DFT results

- (11-20)-oriented Hg2Zn3Te5 surface (R3m), 6.6 Å film: DFT (PBEsol) surface energy 0.25 J/m2
- La3Y12Sc (P4/mmm), neutral Y vacancy (site 1 of 5), 32-atom cell: DFT (r2SCAN) mean outward shift of the defect site's first shell of neighbours 0.040 Å, largest shift of a host atom 0.089 Å
- TiWB2 (Pmc21): rev-vdW-DF2 (remark: doubtful: it includes the strain energy of another functional's geometry) formation energy -0.79 eV/atom
- Ag2CrGaF8 (Cmmm), neutral F vacancy (next to 1 Ga), 24-atom cell, from the pure elements: DFT (r2SCAN) formation energy 5.07 eV
- Co8Ni2Pt (C2/m): DFT (r2SCAN) magnetic moment 1.52 μB/atom
- CaCu3Sn4O12 (Im-3), neutral O vacancy, 40-atom cell: DFT (r2SCAN) net spin moment of the cell 6 μB, largest spin moment on one atom 0.674 μB
- MgCd3Zn2Te5Se (Cm): MACE-MPA-0 (machine-learned potential) shear modulus (Hill average) 14.29 GPa, Young's modulus (Hill average) 38.09 GPa, highest zone-centre vibration of the computed cell 229.8 cm⁻¹, energy of mixing from MgCd3Zn2Se6 and MgCd3Zn2Te6 in the Cm structure 22.88 meV/atom, Poisson's ratio (Hill average) 0.332, longitudinal speed of sound in a polycrystal 3.349 km/s
- Y4Ir2Pd (R-3m): PET-MAD-S 1.6 (machine-learned potential) elastic constant C44 45.30 GPa, Poisson's ratio (Hill average) 0.342, longitudinal speed of sound in a polycrystal 3.703 km/s, transverse speed of sound in a polycrystal 1.816 km/s, elastic Debye temperature 213.9 K
- Hf2TiSi2 (P4/mbm): DFT (r2SCAN) density of states within about 0.4 eV of the Fermi level 0.722 states/eV per atom
- HfCu2Si2 (I4/mmm): hybrid DFT (HSE06) density of states within about 0.2 eV of the Fermi level 0.168 states/eV per atom
- SrPt3 (R-3m): DFT (r2SCAN) lattice constant a 5.487 Å, lattice constant c 26.61 Å
- RhAsP (P21/c): SCAN+rVV10 (remark: doubtful: it includes the strain energy of another functional's geometry) formation energy -0.70 eV/atom
- In3AlSb4 (Amm2): MS-PBEl formation energy -0.12 eV/atom
- TaN (P-62m), Zn substituting for Ta (6-fold site), 1 in 18: hybrid DFT (HSE06) density of states within about 0.4 eV of the Fermi level 0.131 states/eV per atom
- (11-20)-oriented ilmenite-type ZnSiO3 surface (R-3), 9.5 Å film: TM theoretical smallest direct gap 3.040 eV
- YbCoIn5 (P4/mmm), neutral In-on-Yb antisite, 28-atom cell: DFT (LDA) (remark: doubtful) density of states within about 0.4 eV of the Fermi level 0.526 states/eV per atom